Computed values

At the DFT (r2SCAN) level, the H_i–Be_C complex in cubic diamond (C) (charge 0, Cs symmetry) (remark: may depend on the cell's size and k-points) shows a bond length H-C (at the defect) of 1.096 Å, a bond length Be-H (at the defect) of 1.240 Å and a net spin moment of 1 μB. According to PBEsol at r2SCAN's lattice, the H_i–V_Si complex in 3C-SiC (F-43m) (3C polytype, charge -1, C3v symmetry) has a bond length H-C (at the defect) of 1.112 Å.